Simulation summary

Zr2AlC MAX phase (P63/mmc)
functional: DFT (PBEsol)
density of electronic states g(E) within roughly 0.4 eV on either side of the Fermi level: 0.430 states/eV per atom

TaTiRu3Co3 (P4mm)
functional: DFT-LDA
density of electronic states g(E) within roughly 0.4 eV on either side of the Fermi level: 1.246 states/eV per atom

PtHg4 (Im-3m, no. 229), magnesium replacing mercury (MgHg), 25% Mg
functional: rSCAN
density of electronic states g(E) within roughly 0.4 eV on either side of the Fermi level: 0.190 states/eV per atom

rock-salt TiN (Fm-3m), neutral N vacancy, 32-atom cell
functional: DFT (PBE)
density of electronic states g(E) within roughly 0.4 eV on either side of the Fermi level: 0.431 states/eV per atom

CaAl2Si2 (P-3m1, no. 164), under +1% of biaxial strain in the (0001) plane
functional: DFT-LDA
density of electronic states g(E) within roughly 0.4 eV on either side of the Fermi level: 0.158 states/eV per atom

PtNiCuAl3 (P4mm, no. 99)
functional: MS2
density of electronic states g(E) within roughly 0.4 eV on either side of the Fermi level: 0.300 states/eV per atom

MoGe2 (Pnma, no. 62)
functional: DFT (PBEsol)
density of electronic states g(E) within roughly 0.4 eV on either side of the Fermi level: 0.154 states/eV per atom

Ta3Pb3SeS5 (P31m)
functional: DFT (PBE)
remark: doubtful
density of electronic states g(E) within roughly 0.4 eV on either side of the Fermi level: 0.322 states/eV per atom

LaPd2Ge2 (I4/mmm), Ga substituting for Ge, 25% Ga
functional: DFT (PBEsol)
density of electronic states g(E) within roughly 0.4 eV on either side of the Fermi level: 0.630 states/eV per atom

NiAsSe3 (C2/m, no. 12)
functional: r²SCAN+rVV10
density of electronic states g(E) within roughly 0.4 eV on either side of the Fermi level: 0.527 states/eV per atom

TaNbC (P3m1, no. 156), molybdenum replacing tantalum (MoTa), 1 in 9
functional: DFT (PBE)
density of electronic states g(E) within roughly 0.4 eV on either side of the Fermi level: 0.383 states/eV per atom

BaPtP (P213, no. 198), tellurium replacing phosphorus (TeP), 12.5% Te
functional: DFT (PBEsol)
density of electronic states g(E) within roughly 0.4 eV on either side of the Fermi level: 0.404 states/eV per atom